Si2H6* → 2 SiH3* on Ni-precovered, Si-terminated NiSi2(111) (15.6 Ni nm⁻²), periodic surface cell of 1.15 square nanometres; r²SCAN+rVV10//rev-vdW-DF2 (remark: the same calculation in rev-vdW-DF2 missed its lab check on clean surfaces' barriers; the surface itself rearranges); reverse activation barrier from the separately adsorbed products: 1.45 eV; energy of the transition state relative to the gas-phase reactant: -2.99 eV
CH3OH* + F* → CH3O* + HF* on Rh(111) predosed to 9.9 F per nm², periodic surface cell of 1.01 square nanometres; optB88-vdW//rev-vdW-DF2 (remark: the same calculation in rev-vdW-DF2 missed its lab check on clean surfaces' barriers; an adsorbed state may be short-lived); reverse activation barrier from the separately adsorbed products: 1.25 eV
the reaction H2* → 2 H* on Si-terminated PtSi(011) (axes b < a < c) precovered with 15.8 Si per nm², 1.58 nm² cell; r²SCAN+rVV10//rev-vdW-DF2 (remark: the same calculation in rev-vdW-DF2 missed its lab check on clean surfaces' barriers; the surface itself rearranges; the layer rearranges into a lower form than its reference; an adsorbed state may be short-lived; the search may have missed a lower arrangement of the layer); reverse activation barrier from the separately adsorbed products: 1.85 eV
bond-breaking step CH3CH2I* → C2H5* + I* on fluorine-precovered molybdenum (110), 10.7 F nm⁻², periodic surface cell of 1.12 square nanometres; RPBE//rev-vdW-DF2 (remark: the layer rearranges into a higher form than its reference, and a lower one may exist; the layer has a lower arrangement that the search missed; further bonds break past the saddle); reverse activation barrier from the separately adsorbed products: 1.62 eV
bond-breaking step N2H4* → NH2NH* + H* on fluorine-precovered iridium (211), 12.8 F nm⁻², periodic surface cell of 1.09 square nanometres; optB88-vdW//rev-vdW-DF2 (remark: the same calculation in rev-vdW-DF2 missed its lab check on clean surfaces' barriers); reverse activation barrier from the separately adsorbed products: 0.80 eV; energy of the transition state less that on the clean surface, both relative to the gas: -0.47 eV
step HCOOH* → COOH* + H* on p-cymene-precovered Ru(10-15) (0.6 p-cymene/nm²), 1.69 nm² cell, cymene: p-cymene; optB88-vdW//rev-vdW-DF2 (remark: the same calculation in rev-vdW-DF2 missed its lab check on clean surfaces' barriers; the search may have missed a lower arrangement of the layer); reverse activation barrier from the separately adsorbed products: 0.98 eV
the reaction SiH4* + Br* → SiH3* + HBr* on Si-terminated tetragonal MoSi2(112) precovered with 6.5 Br per nm², 1.24 nm² cell; RPBE//rev-vdW-DF2 (remark: the surface itself rearranges; the layer rearranges into a higher form than its reference, and a lower one may exist; the layer has a lower arrangement that the search missed); reverse activation barrier from the separately adsorbed products: 1.68 eV
the reaction MoCl* → Mo* + Cl* on Si-terminated Mo3Si(110) precovered with 5.9 O per nm², 1.35 nm² cell; optB88-vdW//rev-vdW-DF2 (remark: the same calculation in rev-vdW-DF2 missed its lab check on clean surfaces' barriers; the layer rearranges into a higher form than its reference, and a lower one may exist; the barrier may be too high, as the path starts above the reactants' lowest state); reverse activation barrier from the separately adsorbed products: 0.45 eV
reaction Ni(dmap)* → Ni* + dmap* on Al/Ni-terminated NiAl(110) precovered with 5.3 Al(CH3) per nm², 0.94 nm² cell, dmap: 1-dimethylamino-2-propoxide; rev-vdW-DF2 (remark: this method missed its lab check on clean surfaces' barriers; an adsorbed state may be short-lived; the saddle has no imaginary mode on a rigid slab; a lower path may have been missed; DFT didn't follow the whole path); reverse activation barrier from the separately adsorbed products: 1.00 eV
reaction C6H6* → cyclo[CCHCHCHCHCH]* + H* on Ru/Si-terminated CsCl-type RuSi(110) precovered with 14.4 Si per nm², periodic surface cell of 0.97 square nanometres; RPBE//rev-vdW-DF2 (remark: the surface itself rearranges); reverse activation barrier from the separately adsorbed products: 1.59 eV
SiCl2* dissociation into SiCl* and Cl* on Si-terminated CoSi2(111) with 10.8 preadsorbed O atoms per nm², periodic surface cell of 1.12 square nanometres; optB88-vdW//rev-vdW-DF2 (remark: the same calculation in rev-vdW-DF2 missed its lab check on clean surfaces' barriers; the surface itself rearranges; the layer rearranges into a lower form than its reference; an adsorbed state may be short-lived; the layer has a lower arrangement that the search missed; may include a further rebuilding of the surface; only an estimate, as no saddle converged); reverse activation barrier from the separately adsorbed products: 1.12 eV
reaction Si3H8* → SiH3SiH2SiH2* + H* on Si-terminated IrSi(011) (axes b < a < c) precovered with 2.5 CH2CHCH2 per nm², periodic surface cell of 1.57 square nanometres; optB88-vdW//rev-vdW-DF2 (remark: the same calculation in rev-vdW-DF2 missed its lab check on clean surfaces' barriers; the layer rearranges into a higher form than its reference, and a lower one may exist; an adsorbate has partly split; an adsorbed state may be short-lived; the saddle has no imaginary mode on a rigid slab; the saddle is mainly another motion than the bond's breaking); reverse activation barrier from the separately adsorbed products: 1.67 eV